Computed values

cubic KI (100) grown on trigonal Tm2O2S (0001) | r²SCAN+rVV10 | interface separation energy 0.283 J m-2 | smallest cross-interface atomic separation 3.02 angstrom | interface dipole potential step ΔV -0.234 eV
orthorhombic PdF4 (010) grown on cubic Si (100), fit 2 | r²SCAN+rVV10 | interface separation energy 5.54 J m-2 | smallest cross-interface atomic separation 1.57 angstrom | interface dipole potential step ΔV 5.10 eV
Fm-3m Pt(111) on P3121 GaPO4(10-10), fit 3 | r²SCAN+rVV10 | smallest cross-interface atomic separation 2.04 angstrom | interface dipole potential step ΔV -1.53 eV
Al2YSi2 (10-11) surface [P-3m1] | DFT-r2SCAN | workfunction 3.5 eV
cubic LiI (110) grown on rhombohedral Al2O3 (0001), fit 2 | r²SCAN+rVV10 | interface separation energy 1.00 J m-2 | smallest cross-interface atomic separation 1.89 angstrom | interface dipole potential step ΔV 1.16 eV
Pm-3m Rb3AuO(100) on Fm-3m BaTe(100) | r²SCAN+rVV10 with HSE06 band edges | ΔE_v (film relative to the substrate) -0.341 eV | ΔE_c (film relative to the substrate) -1.41 eV
AgZr4 [I4/mmm] | DFT-r2SCAN | density ρ 7.15 g/cc | energy above the lowest-energy combination of other phases 30 meV/atom | atomisation energy per atom 5.15 eV/atom | density of states at the Fermi energy 0.79 per eV per atom
ThSiO4 [P21/c] | DD-r²SCANH with spin-orbit coupling | smallest vertical gap relative to the band gap E_g, both from DD-r2SCANH 0.16 eV
rhombohedral Sb2Te2Se (0001)/cubic GaAs (110) stack, fit 3 | r²SCAN+rVV10 with HSE06 band edges | ΔE_v (film relative to the substrate) 0.440 eV | ΔE_c (film relative to the substrate) -0.659 eV
RuAl (110)–tetragonal zirconia-structured ZrO2 (101) interface | r²SCAN+rVV10 | film–substrate separation 1.28 angstrom
tetragonal SrMoO4 (112)/tetragonal CdAs2 (100) stack | r²SCAN+rVV10 with HSE06 band edges | ΔE_v (film relative to the substrate) -3.98 eV | ΔE_c (film relative to the substrate) 0.290 eV
Cmcm NbB(001) on Fm-3m CaO(100) | r²SCAN+rVV10 with HSE06 band edges (remark: this method failed a lab check: a barrier's change between two metals on one substrate) | n-type barrier height 1.34 eV | p-type barrier height 3.97 eV